{"formula": "Fr2RbFeF6", "sg": "#225", "xc": "r2SCAN+U", "VB effective density of states at 300 K [per cm³]": 1.1e+21, "separation of the two highest valence bands in the VBM spin channel [eV]": 0.00, "energy spacing ΔE between the α- and β-spin valence-band tops [eV]": 0.98}
{"formula": "Cs3Ru2OCl10", "sg": "#139", "xc": "r2SCAN+rVV10", "magnitude of e²qQ/h at the O site [MHz]": 2.38, "position of the highest-frequency peak in the oxygen NQR spectrum [MHz]": 0.715}
{"formula": "Y2CuAu", "sg": "Fm-3m", "xc": "r2SCAN", "DOS at EF with SOC [per eV per atom]": 0.47}
{"formula": "RbGeCl5", "sg": "Imm2", "xc": "r2SCAN+rVV10", "effective electron mass in the a direction [mₑ]": 0.56, "conduction-band effective mass along b [mₑ]": 2.1, "c-axis electron effective mass [mₑ]": 5.1}